First-principles data

According to r2SCAN, SrPt3Au9 in C2/m has a reflectivity (450 nm) of 52 %, a reflectivity (550 nm) of 55 %, a reflectivity (633 nm) of 57 % and a reflectivity (650 nm) of 57 %. According to r2SCAN, TaNiAu in Imm2 has a reflectivity (450 nm) of 55 %, a reflectivity (550 nm) of 50 %, a reflectivity (633 nm) of 49 % and a reflectivity (650 nm) of 49 %. At the r2SCAN level, orthorhombic Ca₄AgAl₃ in Pmm2 shows a reflectivity (450 nm) of 62 %, a reflectivity (550 nm) of 61 %, a reflectivity (633 nm) of 63 % and a reflectivity (650 nm) of 64 %. At the r2SCAN level, orthorhombic CaPdAl₄ in Cmcm shows a reflectivity (450 nm) of 62 %, a reflectivity (550 nm) of 62 %, a reflectivity (633 nm) of 63 % and a reflectivity (650 nm) of 62 %. At the r2SCAN level, monoclinic Rh₄Ge₃As in Pm shows a reflectivity (450 nm) of 48 %, a reflectivity (550 nm) of 52 %, a reflectivity (633 nm) of 50 % and a reflectivity (650 nm) of 50 %. At the r2SCAN level, monoclinic RhAuSb₄ in P2₁/c shows a reflectivity (450 nm) of 58 %, a reflectivity (550 nm) of 61 %, a reflectivity (633 nm) of 62 % and a reflectivity (650 nm) of 62 %. At the r2SCAN level, orthorhombic CaCoNi in Imma shows a reflectivity (450 nm) of 52 %, a reflectivity (550 nm) of 60 %, a reflectivity (633 nm) of 63 % and a reflectivity (650 nm) of 63 %. According to r2SCAN, tetragonal CaScPt₂ in P4/mmm has a reflectivity (450 nm) of 47 %, a reflectivity (550 nm) of 60 %, a reflectivity (633 nm) of 70 % and a reflectivity (650 nm) of 71 %. According to r2SCAN, tetragonal LiTh₂Ir₄Si₃ in P4̄m2 has a reflectivity (450 nm) of 47 %, a reflectivity (550 nm) of 46 %, a reflectivity (633 nm) of 47 % and a reflectivity (650 nm) of 48 %. At the r2SCAN level, InCrSe2 in R3m shows a reflectivity (450 nm) of 40 %, a reflectivity (550 nm) of 42 %, a reflectivity (633 nm) of 40 % and a reflectivity (650 nm) of 39 %. According to r²SCAN+rVV10, monoclinic Y₆SnGe₂Te₃ in C2/m has a reflectivity (450 nm) of 34 %, a reflectivity (550 nm) of 36 %, a reflectivity (633 nm) of 38 % and a reflectivity (650 nm) of 39 %. According to r²SCAN+rVV10, IrS2 in P-1 has a reflectivity (450 nm) of 44 %, a reflectivity (550 nm) of 43 %, a reflectivity (633 nm) of 44 % and a reflectivity (650 nm) of 43 %. According to r2SCAN, rhombohedral Hf₂Ni₃Sn₂ in R3m has a reflectivity (450 nm) of 45 %, a reflectivity (550 nm) of 46 %, a reflectivity (633 nm) of 47 % and a reflectivity (650 nm) of 47 %. At the r2SCAN level, tetragonal Ru₂ZrAl in P4/mmm shows a reflectivity (450 nm) of 46 %, a reflectivity (550 nm) of 44 %, a reflectivity (633 nm) of 39 % and a reflectivity (650 nm) of 38 %. At the r2SCAN level, Y2SiAs in Cmcm shows a reflectivity (450 nm) of 40 %, a reflectivity (550 nm) of 38 %, a reflectivity (633 nm) of 33 % and a reflectivity (650 nm) of 35 %. At the r2SCAN level, monoclinic Ba₃Mg₂Ag₄ in C2/m shows a reflectivity (450 nm) of 56 %, a reflectivity (550 nm) of 68 %, a reflectivity (633 nm) of 69 % and a reflectivity (650 nm) of 68 %. At the r2SCAN level, tetragonal Ni₇ZnP₂ in I4/mmm shows a reflectivity (450 nm) of 54 %, a reflectivity (550 nm) of 58 %, a reflectivity (633 nm) of 59 % and a reflectivity (650 nm) of 60 %. According to r2SCAN, rhombohedral Zn₂GaAl₄ in R3̄m has a reflectivity (450 nm) of 89 %, a reflectivity (550 nm) of 89 %, a reflectivity (633 nm) of 86 % and a reflectivity (650 nm) of 85 %. At the r2SCAN level, monoclinic Au₆GaSb₂ in C2/m shows a reflectivity (450 nm) of 66 %, a reflectivity (550 nm) of 70 %, a reflectivity (633 nm) of 72 % and a reflectivity (650 nm) of 72 %. According to r2SCAN, tetragonal Sr₂Ir₄GaGe₃ in P4̄m2 has a reflectivity (450 nm) of 53 %, a reflectivity (550 nm) of 50 %, a reflectivity (633 nm) of 57 % and a reflectivity (650 nm) of 57 %. According to r2SCAN, tetragonal SrY₄Ag₅ in P4/mmm has a reflectivity (450 nm) of 36 %, a reflectivity (550 nm) of 35 %, a reflectivity (633 nm) of 52 % and a reflectivity (650 nm) of 55 %. According to r2SCAN, tetragonal CoAuSn₄ in P4/mmm has a reflectivity (450 nm) of 61 %, a reflectivity (550 nm) of 61 %, a reflectivity (633 nm) of 59 % and a reflectivity (650 nm) of 60 %. At the r2SCAN level, CsAuGa2 in Cmcm shows a reflectivity (450 nm) of 40 %, a reflectivity (550 nm) of 42 %, a reflectivity (633 nm) of 48 % and a reflectivity (650 nm) of 49 %. According to r2SCAN, tetragonal PdPb₂ in I4/mcm has a reflectivity (450 nm) of 61 %, a reflectivity (550 nm) of 65 %, a reflectivity (633 nm) of 69 % and a reflectivity (650 nm) of 70 %.